First-principles data

## dissociation of adsorbed SiH₃N(CH₃)₂ into adsorbed SiH₂N(CH₃)₂ and H on Ni/Si-terminated NiSi(111) with 7.8 preadsorbed Ni atoms per nm², 1.16 nm² cell
rev-vdW-DF2 results
Si-H distance in the transition state (breaking bond): 1.89 Å
magnitude of the transition state's imaginary frequency (rigid slab): 360 cm-1
net Bader charge on the adsorbate in the transition state: 0.04 e
zero-point correction to the forward barrier: -0.04 eV

## cyclo[CH(SiH₂)CHCHCHCH]* + * → cyclo[CH(SiH)CHCHCHCH]* + H* on Mo/Si-terminated MoSi₂(110) of the tetragonal polymorph
rev-vdW-DF2 results
Si-H distance in the transition state (breaking bond): 2.57 Å
magnitude of the transition state's imaginary frequency (rigid slab): 210 cm-1
net Bader charge on the adsorbate in the transition state: -1.65 e
zero-point correction to the forward barrier: -0.07 eV